Simulation summary

- a-InGaZnO4 (cooling rate 3 K/ps), Zn atom (bonded to 4 O; 2.56 Å from the defect) at interstitial H (charge -1; as a hydroxyl; nearest metals In at 2.5 Å, Zn at 2.6 Å, In at 2.6 Å, Ga at 2.8 Å and Zn at 2.8 Å): r²SCAN (remark: such values missed their lab check; a learned potential made the glass; it may ionize in a larger cell; metals trap two of the electrons, and in HSE06 such forms are almost never as stable as charge +1) ⁶⁷Zn quadrupole coupling constant (C_Q) -12.8 MHz, electric field gradient asymmetry parameter 0.59